Crystal & Space group & System & experiment & Theory & Remark & Theoretical VBM–CBM gap [eV] \\
\hline
Ba2 Hg1 Pt3 Sn4 & P-4m2, #115 & - & - & r²SCAN+D3(BJ)+SOC & - & 0.00 \\
Pt1 S4 Zr1 & P2/m, #10 & - & - & rSCAN & - & 0.89 \\
Al8 As1 N4 P3 & Cm, #8 & uniaxial strain ∥ [010]: +0.75% & - & TPSSh & - & 0.66 \\
Al5 Sb3 Se3 & Pmm2, #25 & +2.4% [010] uniaxial strain, lateral dimensions fixed & - & RS-DDH & - & 1.48 \\
Ca3 O6 Ta1 & C2/m, #12 & - & - & AM05 & - & 0.00 \\
ordered VNbS₂.₅Se₁.₅ & Pm, #6 & alternating spin-up and spin-down (001) planes & - & SOGGA11 & - & 0.00 \\
Ba1 Fe1 O6 Rh1 & P312, #149 & - & - & PBEsol+SOC & doubtful & 0.00 \\
C1 Co3 Rh1 & Pm-3m, #221 & at the lattice parameters of RhCo₃N & - & SCAN+rVV10 & - & 0.00 \\
CaPt2GaPb & P4/nmm & -1.6% biaxial strain in the (001) plane & - & optB88-vdW & - & 0.00 \\
stannite Cu2HgSnSe4 & I-42m & +1% biaxial strain in the (001) plane & unstrained Cu2HgSnSe4 (stannite, I-42m): band gap = 0.17 eV (300 K, direct) & DFT-HSE06 & - & 0.26 \\
Na2H11PO8 & Pmn21 & +1.5% uniaxial strain along [100] & - & OFR2 & - & 5.34 \\
In1 S1 Sc2 & R-3m, #166 & uniaxial strain ∥ [1-100]: +3% & - & DFT-HSE06 & - & 0.00 \\
Co1 Cs1 S2 & R3m, #160 & at the lattice parameters of CsIrS₂ & - & DFT-HSE06 & - & 1.79 \\
Co1 Pt3 & P4/nmm, #129 & - & - & DFT-HSE06 & doubtful: it relaxed to a cell whose proportions differ from the given one's by over 8% & 0.00 \\
ordered Hf₀.₅Zr₀.₅Pt₆In & I4/mmm, #139 & - & - & DFT-HSE06 & - & 0.00 \\
Al1 Ir2 Zn1 & Fm-3m, #225 & - & - & DFT-HSE06 & - & 0.00 \\